A (100)-oriented surface of Au2InSn (Pmmn, #59) (4.2 Å thick film) was studied in r²SCAN, where its surface energy equals 0.63 J/m².
Within DFT-LDA, a (001)-oriented surface of SnHgS2 (P-1, #2) (9.2 Å thick film) (remark: doubtful: it includes the strain energy of another functional's geometry) is found to have a surface energy of 0.70 J/m².
A (10-10)-oriented surface of Y2Pt4InAl (P-3m1, #164) (11.5 Å thick film) was studied in HSE (remark: doubtful: it includes the strain energy of another functional's geometry), where its surface energy equals 1.71 J/m².
A (110)-oriented surface of BaTiV2O8 (C2/m, #12) (4.7 Å thick film) was studied in r²SCAN, where its surface energy equals 0.45 J/m².